First-principles data

## Si0.5Ge0.5(100)-(2×1), with one H on each dimer atom, etch step (*Ge)2SiF2 + HF(g) + H2O(g) → (*Ge)SiF3 + *GeH + H2O(g) (HF breaking the Si-Ge back bond, with H2O as the proton's relay; once the site has reacted with 1 HF), four-coordinate silicon site, initial bond distances 1.60 and 1.60 Å to fluorine, 2.37 and 2.37 Å to germanium, 1.22 nm² cell
RPBE//r2SCAN+rVV10 results
remark: r2SCAN+rVV10 missed its lab check on barriers; a higher saddle may lie on the way; one random arrangement of the alloy; the saddle covers only a later part of the step; the saddle covers only part of the step
reverse barrier height referenced to the adsorbed products: 1.49 eV